Simulation summary

crystal  system  theory  remark  isotropic hyperfine coupling constant a$_{iso}$ for ¹¹⁵In [MHz]  ¹¹⁵In dipolar hyperfine coupling T (A∥ = A$_{iso}$ + 2T) [MHz]
bixbyite In$_2$O$_3$  $\mathrm{Ga_{In}}$, charge +1, spin 1/2, on the In site with 6 O at a mean 2.18 Å, about C1 symmetry, nucleus: In with 6 O at 2.12 to 2.23 Å, 2.23 Å from the atom with the most spin  DD-PBE0 on HSE06 geometries  the isotropic part lacks core polarization  -170  -4.53